Calculated properties

| crystal | system | functional | remark | result |
|---|---|---|---|---|
| a-In–Ga–Zn–O with cation ratio In:Ga:Zn = 4:1:1 | In atom (bonded to 6 O at 2.10 to 2.28 Å), melt-quench model no. 7, without defects | r2SCAN | such values missed their lab check, which had only other elements; a learned potential made the glass | indium-115 quadrupolar coupling C_Q -247 MHz; electric field gradient asymmetry parameter 0.67 |
| a-In–Ga–Zn–O with cation ratio In:Ga:Zn = 3:1:1 | In atom (bonded to 5 O; to 6 O without the defect; 2.27 Å from the defect) at an O vacancy (charge +2; the missing O was bonded to 2 In and 1 Ga; nearest metals Ga at 2.1 Å, In at 2.2 Å, In at 2.3 Å, In at 3.1 Å and Zn at 3.4 Å) | r2SCAN | such values missed their lab check, which had only other elements; a learned potential made the glass | indium-115 quadrupolar coupling C_Q -195 MHz; electric field gradient asymmetry parameter 0.81 |
| amorphous-phase In2O3 | In atom (bonded to 5 O; to 4 O without the defect; 2.80 Å from the defect) at interstitial H (charge -1; as a hydroxyl; nearest metals In at 2.5 Å, In at 2.6 Å, In at 2.8 Å, In at 2.9 Å and In at 3.3 Å) | HSE06 on r²SCAN geometries | such values missed their lab check, which had only other elements; a learned potential made the glass; it may ionize in a larger cell; metals trap two of the electrons, and in HSE06 such forms are almost never as stable as charge +1 | indium-115 quadrupolar coupling C_Q -198 MHz |
| In-Zn-O in the amorphous phase (In:Zn at. ratio 1:5) | In atom (bonded to 5 O; 3.59 Å from the defect) at an O vacancy (charge 0; the missing O was bonded to 4 Zn; nearest metals Zn at 1.6 Å, Zn at 1.7 Å, Zn at 1.8 Å, Zn at 2.0 Å and Zn at 3.4 Å) | LAK on r²SCAN geometries | such values missed their lab check, which had only other elements; a learned potential made the glass | indium-115 quadrupolar coupling C_Q -152 MHz |
| a-In–Ga–Zn–O with cation ratio In:Ga:Zn = 5:1:3 | In atom (bonded to 6 O; to 5 O without the defect; 3.09 Å from the defect) at interstitial H (charge -1; as a hydroxyl; nearest metals Zn at 2.3 Å, In at 2.6 Å, Ga at 2.8 Å, In at 2.9 Å and Zn at 3.0 Å) | HSE06 on r²SCAN geometries | such values missed their lab check, which had only other elements; a learned potential made the glass; it may ionize in a larger cell; metals trap two of the electrons, and in HSE06 such forms are almost never as stable as charge +1 | indium-115 quadrupolar coupling C_Q -176 MHz |
| a-In–Ga–Zn–O with cation ratio In:Ga:Zn = 1:4:1 | In atom (bonded to 5 O at 2.04 to 2.44 Å), melt-quench model no. 6, without defects | r2SCAN | such values missed their lab check, which had only other elements; a learned potential made the glass | indium-115 quadrupolar coupling C_Q -284 MHz; electric field gradient asymmetry parameter 0.84 |
| a-In–Ga–Zn–O with cation ratio In:Ga:Zn = 2:3:1 | In atom (bonded to 6 O; 3.41 Å from the defect) at an O vacancy holding two H (charge 0; as two H on metals; the missing O was bonded to 2 In and 2 Ga; nearest metals Ga at 2.2 Å, In at 2.3 Å, In at 2.4 Å, Ga at 2.5 Å and In at 3.4 Å) | HSE06 on r²SCAN geometries | such values missed their lab check, which had only other elements; a learned potential made the glass | indium-115 quadrupolar coupling C_Q -200 MHz |
| In-Ga-O in the amorphous phase (In:Ga at. ratio 1:2) | In atom (bonded to 6 O and 1 H; to 6 O without the defect; 2.11 Å from the defect) at an O vacancy with one H 2.3 Å away (charge -1; as H on metal; the missing O was bonded to 1 In and 3 Ga; the metals nearest to the vacant site are Ga at 1.6 Å, Ga at 1.7 Å, Ga at 2.3 Å, In at 2.7 Å and Ga at 3.3 Å) | r2SCAN | such values missed their lab check, which had only other elements; a learned potential made the glass; metals trap two of the electrons, and in HSE06 such forms are almost never as stable as charge +1 | indium-115 quadrupolar coupling C_Q 134 MHz; electric field gradient asymmetry parameter 0.43 |
| amorphous In-Ga-Zn oxide (In:Ga:Zn = 1:2:1) | In atom (bonded to 5 O; 3.80 Å from the defect) at an O vacancy (charge +2; the missing O was bonded to 1 In, 2 Ga and 1 Zn; nearest metals In at 2.2 Å, Ga at 2.3 Å, Ga at 2.3 Å, Zn at 2.4 Å and Ga at 3.2 Å) | LAK on r²SCAN geometries | such values missed their lab check, which had only other elements; a learned potential made the glass; includes a lasting rearrangement of the glass | indium-115 quadrupolar coupling C_Q -95 MHz |
| a-In–Ga–Zn–O with cation ratio In:Ga:Zn = 1:1:2 | In atom (bonded to 6 O; 3.02 Å from the defect) at interstitial H (charge -1; as H on metal; nearest metals Zn at 1.8 Å, Zn at 1.8 Å, Zn at 2.5 Å, Zn at 2.7 Å and In at 3.0 Å) | r2SCAN | such values missed their lab check, which had only other elements; a learned potential made the glass; usually not the lowest form at this charge; the sign means little, as η is near 1 | indium-115 quadrupolar coupling C_Q 157 MHz; electric field gradient asymmetry parameter 0.96 |
| amorphous In-Ga-Zn oxide (In:Ga:Zn = 3:2:1) | In atom (bonded to 6 O at 2.11 to 2.29 Å), defect-free, quenched sample 3 | HSE06 on r²SCAN geometries | such values missed their lab check, which had only other elements; a learned potential made the glass; the sign means little, as η is near 1 | indium-115 quadrupolar coupling C_Q 142 MHz |
| In-Ga-O in the amorphous phase (In:Ga at. ratio 2:1) | In atom (bonded to 7 O; 3.20 Å from the defect) at interstitial H (charge +1; as a hydroxyl; nearest metals In at 2.3 Å, In at 2.6 Å, In at 2.7 Å, In at 2.7 Å and Ga at 3.0 Å) | LAK on r²SCAN geometries | such values missed their lab check, which had only other elements; a learned potential made the glass | indium-115 quadrupolar coupling C_Q -167 MHz |
| amorphous In-Zn oxide (In:Zn = 1:1) | In atom (bonded to 5 O; 2.76 Å from the defect) at an O vacancy (charge +2; the missing O was bonded to 4 In; nearest metals In at 2.2 Å, In at 2.3 Å, In at 2.4 Å, In at 2.8 Å and Zn at 3.2 Å) | r2SCAN | such values missed their lab check, which had only other elements; a learned potential made the glass; the sign means little, as η is near 1 | indium-115 quadrupolar coupling C_Q 250 MHz; electric field gradient asymmetry parameter 0.91 |
| In-Ga-O in the amorphous phase (In:Ga at. ratio 3:1) | In atom (neighbours O at 2.05, 2.15, 2.21, 2.25 and 2.32 Å; H at 1.94 Å; nearest metal In at 3.01 Å; 1.94 Å from the defect) at an O vacancy holding one H (charge +1; as H on metal; the missing O was bonded to 4 In; nearest metals In at 2.2 Å, In at 2.4 Å, In at 2.6 Å, In at 2.7 Å and Ga at 2.9 Å) | HSE06 on r²SCAN geometries | such values missed their lab check, which had only other elements; a learned potential made the glass | indium-115 quadrupolar coupling C_Q -237 MHz; electric field gradient asymmetry parameter 0.48 |
| a-In–Ga–Zn–O with cation ratio In:Ga:Zn = 5:1:6 | In atom (bonded to 4 O and 1 H; to 6 O without the defect; 2.05 Å from the defect) at an O vacancy holding one H (charge -1; as H on metal; the missing O was bonded to 4 In; nearest metals In at 1.5 Å, In at 2.1 Å, In at 2.2 Å, In at 2.5 Å and Zn at 3.7 Å) | HSE06 on r²SCAN geometries | such values missed their lab check, which had only other elements; a learned potential made the glass; it may ionize in a larger cell; metals trap two of the electrons, and in HSE06 such forms are almost never as stable as charge +1 | indium-115 quadrupolar coupling C_Q 318 MHz |
| In-Ga-O in the amorphous phase (In:Ga at. ratio 1:5) | In atom (bonded to 6 O at 2.07 to 2.29 Å), melt-quench model no. 8, without defects | r2SCAN | such values missed their lab check, which had only other elements; a learned potential made the glass | indium-115 quadrupolar coupling C_Q -257 MHz; electric field gradient asymmetry parameter 0.89 |
| low-density amorphous InGaZnO4 (5.53 g/cm³) | In atom (bonded to 5 O; 3.00 Å from the defect) at interstitial H (charge +1; as a hydroxyl; nearest metals In at 2.7 Å, In at 2.8 Å, In at 3.0 Å, Ga at 3.2 Å and Ga at 3.3 Å) | LAK on r²SCAN geometries | such values missed their lab check, which had only other elements; a learned potential made the glass; includes a lasting rearrangement of the glass | indium-115 quadrupolar coupling C_Q 268 MHz |
| amorphous In-Ga oxide (In:Ga = 1:1) | In atom (with a share of the trapped electrons; neighbours O at 2.08, 2.11 and 2.27 Å; nearest metal Ga at 2.65 Å; 1.47 Å from the defect) at an O vacancy with one H 3.3 Å away (charge -1; as H on metal; the missing O was bonded to 1 In and 2 Ga; the metals nearest to the vacant site are In at 1.5 Å, Ga at 1.7 Å, Ga at 2.7 Å, Ga at 3.5 Å and In at 3.7 Å) | HSE06 on r²SCAN geometries | such values missed their lab check, which had only other elements; a learned potential made the glass; metals trap two of the electrons, and in HSE06 such forms are almost never as stable as charge +1 | indium-115 quadrupolar coupling C_Q -446 MHz; electric field gradient asymmetry parameter 0.82 |
| In-Zn-O in the amorphous phase (In:Zn at. ratio 1:2) | In atom (bonded to 5 O; 3.61 Å from the defect) at an O vacancy (charge +2; the missing O was bonded to 2 In and 2 Zn; nearest metals Zn at 2.2 Å, In at 2.5 Å, In at 2.6 Å, Zn at 2.7 Å and Zn at 3.1 Å) | HSE06 on r²SCAN geometries | such values missed their lab check, which had only other elements; a learned potential made the glass | indium-115 quadrupolar coupling C_Q -82 MHz |
| a-In–Ga–Zn–O with cation ratio In:Ga:Zn = 2:1:3 | In atom (bonded to 6 O; 3.75 Å from the defect) at an O vacancy holding one H (charge -1; as H on metal; the missing O was bonded to 2 In and 2 Zn; nearest metals In at 2.2 Å, In at 2.3 Å, Zn at 2.4 Å, Ga at 2.9 Å and Zn at 3.0 Å) | r2SCAN | such values missed their lab check, which had only other elements; a learned potential made the glass; it may ionize in a larger cell; metals trap two of the electrons, and in HSE06 such forms are almost never as stable as charge +1; the sign means little, as η is near 1 | indium-115 quadrupolar coupling C_Q -211 MHz; electric field gradient asymmetry parameter 1 |
| In-Zn-O in the amorphous phase (In:Zn at. ratio 2:1) | In atom (bonded to 5 O; 3.33 Å from the defect) at interstitial H (charge +1; as a hydroxyl; nearest metals Zn at 2.4 Å, In at 2.6 Å, In at 2.7 Å, In at 2.7 Å and Zn at 3.0 Å) | HSE06 on r²SCAN geometries | such values missed their lab check, which had only other elements; a learned potential made the glass; includes a lasting rearrangement of the glass | indium-115 quadrupolar coupling C_Q -219 MHz |
| a-In–Ga–Zn–O with cation ratio In:Ga:Zn = 3:1:2 | In atom (bonded to 6 O and 1 H; to 6 O without the defect; 2.35 Å from the defect) at interstitial H (charge -1; as H on metal; nearest metals Ga at 1.7 Å, In at 1.9 Å, In at 2.3 Å, Zn at 3.2 Å and Ga at 3.5 Å) | HSE06 on r²SCAN geometries | such values missed their lab check, which had only other elements; a learned potential made the glass; usually not the lowest form at this charge | indium-115 quadrupolar coupling C_Q -181 MHz |
| amorphous In-Ga-Zn oxide (In:Ga:Zn = 2:1:1) | In atom (bonded to 6 O; 3.62 Å from the defect) at interstitial H (charge -1; as H on metal; nearest metals In at 1.8 Å, In at 2.1 Å, In at 2.8 Å, Ga at 3.1 Å and In at 3.2 Å) | HSE06 on r²SCAN geometries | such values missed their lab check, which had only other elements; a learned potential made the glass; usually not the lowest form at this charge | indium-115 quadrupolar coupling C_Q 169 MHz |
| amorphous In-Ga-Zn oxide (In:Ga:Zn = 10:1:1) | In atom (bonded to 6 O at 2.12 to 2.43 Å), defect-free, quenched sample 5 | HSE06 on r²SCAN geometries | such values missed their lab check, which had only other elements; a learned potential made the glass; the sign means little, as η is near 1 | indium-115 quadrupolar coupling C_Q -212 MHz |